Q: What does DFT-PBE give for PdNiGe2 (Pmn2_1, no. 31) ((010) plane strained biaxially by -2.4%)?
A: The volume is 15.0 Å³/atom.